Simulation summary

With DD-r2SCAN, we obtain for interstitial W in 4H-silicon carbide (M_tot = 0 μ_B at q = +4, M_tot = 1 μ_B at q = +3) (remark: an unsure charge correction) a mass-weighted displacement ΔQ between the charge states (+4/+3) of 2.45 amu^½ Å and a largest displacement of an atom between the charge states (+4/+3) of 0.16 Å. With DD-r2SCAN, we obtain for interstitial Ge in diamond cubic Si (Fd-3m) (net spin 1 μB at charge +1 and 0 μB at charge 0, in a metastable form at charge +1) (remark: one charge is never the lowest (negative U)) a mass-weighted displacement ΔQ between the charge states (+1/0) of 4.75 amu^½ Å and a largest displacement of an atom between the charge states (+1/0) of 0.62 Å.